scandium aluminum nitride (Sc3AlN4) (space group C2/m, No. 12)
functional: PBEsol
volume per atom: 10.5 A^3/atom

MgTiAg4 intermetallic (space group Cmmm, No. 65)
functional: r²SCAN+SOC
volume per atom: 17.1 A^3/atom